| Compound | Space group | Case | Functional | Result |
|---|---|---|---|---|
| intermetallic HfNi6Sn | P-6m2 | - | DFT-PBEsol | lowest zone-center optical phonon frequency (negative if imaginary) 89.21 cm^-1; e-ph resistivity at 300 K (I ∥ ab) 47.57 uOhm cm; 300 K lattice-scattering resistivity along c 13.99 uOhm cm; λ 0.174; electronic MFP λe (T = 300 K) 7.933 nm |
| intermetallic Mn2FeNi | Pmm2 | at 2 GPa | DFT-PBEsol | lowest zone-center optical phonon frequency (negative if imaginary) 150.0 cm^-1 |